Computed values

crystal & symmetry & case & lab value & theory & remark & result \\
\hline
V2WMo2C5 & R-3m & - & - & rev-vdW-DF2 & - & density of states within about 0.2 eV of the Fermi energy 0.510 states/eV per atom \\
orthorhombic CuSn$_4$ & Ccce & +2% biaxial strain parallel to (001) & - & RPBE & doubtful & density of states within about 0.2 eV of the Fermi energy 0.451 states/eV per atom \\
trigonal RbAu$_3$NI & P3m1 & - & - & PBE & doubtful & density of states within about 0.2 eV of the Fermi energy 0.036 states/eV per atom \\
L12 FeNi3 & Pm-3m & - & ordered moment = 3.1 μB (single crystal, for Fe, 300 K, atomically ordered, neutron scattering) & PBEsol & - & density of states within about 0.2 eV of the Fermi energy 0.758 states/eV per atom; spin polarization P close to the Fermi level -58.88 %; maximum local spin moment 2.829 μ_B; Drude ħω_p (rms average over x, y and z) 5.907 eV; direction-averaged ρλ 8.386 10⁻¹⁶ Ω m² \\
orthorhombic IrGe & Pnma & ε$_{biax}$ = +1% in the (001) plane, all other strains zero & - & WC & - & density of states within about 0.2 eV of the Fermi energy 0.541 states/eV per atom \\
cubic Ba$_2$NiMoSe$_6$ & Fm-3m & pressure: 6 GPa & - & PBEsol & - & density of states within about 0.2 eV of the Fermi energy 0.802 states/eV per atom \\
monoclinic Co$_3$NiGeSi$_3$ & Pm & - & - & PBEsol & - & density of states within about 0.2 eV of the Fermi energy 0.445 states/eV per atom \\
orthorhombic TiSiCSn & Pmm2 & - & - & revPBE & - & density of states within about 0.2 eV of the Fermi energy 0.599 states/eV per atom; average electron speed at the Fermi level 2.704 10⁵ m/s; spin polarization P close to the Fermi level 0.87 %; maximum local spin moment 0.701 μ_B \\
tetragonal SrCoPO$_2$ & P4/mmm & - & - & PBEsol & - & density of states within about 0.2 eV of the Fermi energy 0.793 states/eV per atom; spin polarization P close to the Fermi level -37.36 %; maximum local spin moment 1.045 μ_B \\
cubic TiPt$_4$Al & F-43m & - & - & r²SCAN+rVV10 & - & density of states within about 0.2 eV of the Fermi energy 0.701 states/eV per atom \\
tetragonal Pb$_2$TiRuO$_6$ & P4/mmm & - & - & RPBE & - & density of states within about 0.2 eV of the Fermi energy 0.412 states/eV per atom \\
B2 CaTl & - & - & - & PBEsol & - & density of states within about 0.2 eV of the Fermi energy 0.485 states/eV per atom; average electron speed at the Fermi level 9.149 10⁵ m/s; Drude ħω_p (rms average over x, y and z) 6.451 eV; direction-averaged ρλ 11.66 10⁻¹⁶ Ω m² \\